Calculated properties

When an iridium interstitial (Ir_i) in ZB gallium monoarsenide (charge -1) is calculated with r²SCAN (remark: such values missed their lab check; one k-point can split like atoms by about 0.3 eV), the As 3d XPS binding energy shift from the pristine host (initial-state approximation, one atom 2.5 Å away from the defect center) is -0.40 eV, the initial-state As 3d core-level binding-energy shift relative to the perfect crystal, averaged over 2 atoms 2.6 Å from the defect center is -0.34 eV, the arsenic 3d initial-state chemical shift in binding energy, referenced to the perfect lattice and averaged over the 2 atoms in the lower-valued of 2 distinct sets lying 3.6 Å from the centre of the defect is -0.30 eV, the initial-state As 3d core-level shift (CLS, binding-energy scale) from pristine bulk for one atom in the shell 3.6 Å from the defect center, higher in value of the shell's 2 site classes is -0.20 eV, the As 3d XPS binding energy shift from the pristine host (initial-state approximation, one atom 3.7 Å away from the defect center) is -0.76 eV and the As 3d XPS binding energy shift from the pristine host (initial-state approximation, one atom 5.8 Å away from the defect center) is -0.10 eV.